| Crystal | Space group | Functional | Remark | net magnetization [μ_B/atom] |
|---|---|---|---|---|
| Li2ZnO2 | P42/nmc | hybrid DFT (HSE06) | - | 0.00 |
| DyReSi2 | Cmcm | DFT (r2SCAN) | 4f moments left out | 0.00 |
| LiBiO3 | R3c | rev-vdW-DF2 | - | 0.00 |
| Ti2O3(CNO)2 | P-1 | r2SCAN+rVV10 | - | 0.00 |
| Ge2Br | P-3m1 | vdW-DF-cx | - | 0.00 |
| CaThAu2Sb2 | P-6m2 | DFT (r2SCAN) | - | 0.00 |
| Zr13Rh7 | P3m1 | DFT (r2SCAN) | - | 0.00 |
| SbAsO4 | Pnma | DFT (r2SCAN) | - | 0.00 |
| orthorhombic perovskite LaInO3 | - | DFT (r2SCAN) | - | 0.00 |
| Cs2BaO2 | Pbcn | r2SCAN+rVV10 | - | 0.00 |
| Cs2AgGaF6 | Fm-3m | DFT (r2SCAN) | - | 0.00 |
| BiCrS3 | R3c | r2SCAN+rVV10 | - | 0.60 |
| KBaScH6 | F-43m | r2SCAN+rVV10 | - | 0.00 |
| CuHgAlCl6 | C2 | r2SCAN+D4 | - | 0.00 |
| Rh2CoGa | P4/mmm | DFT (r2SCAN) | - | 0.79 |
| HoH | P42/mmc | DFT (r2SCAN) | 4f moments left out | 0.00 |
| Ca3PtO4 | C2/m | r2SCAN+rVV10 | - | 0.00 |
| Li4TiAlB4 | R-3m | DFT (r2SCAN) | - | 0.00 |
| Li5TiN3 | I-4m2 | DFT (r2SCAN) | - | 0.00 |
| Ag2WO4 | Pmn21 | DFT (r2SCAN) | - | 0.00 |
| LaTcPO | P4/nmm | DFT (r2SCAN) | the magnetic order is undecided | 0.09 |
| TlCrSe2 | P-3m1 | DFT (r2SCAN) | the magnetic order is undecided | 0.00 |
| Ag2Cd5In4Se12 | I-4 | r2SCAN+rVV10 | - | 0.00 |
| Tl3PTeSe2 | Cm | r2SCAN+rVV10 | - | 0.00 |
| CaAs2O6 | P-31m | DFT (r2SCAN) | - | 0.00 |
| URh6Si4 | P-6m2 | DFT (r2SCAN) | - | 0.19 |
| CsCuMoS4 | I-4 | r2SCAN+rVV10 | - | 0.00 |
| Zr2AlB2 | P-6m2 | DFT (r2SCAN) | - | 0.00 |
| CaRuB | P4/nmm | DFT (r2SCAN) | - | 0.00 |
| CsCu2Br3 | Cmcm | r2SCAN+rVV10 | - | 0.00 |
| Mg4Rh7As6 | Im-3m | DFT (r2SCAN) | - | 0.00 |
| MgMoB3 | Cmcm | DFT (r2SCAN) | - | 0.00 |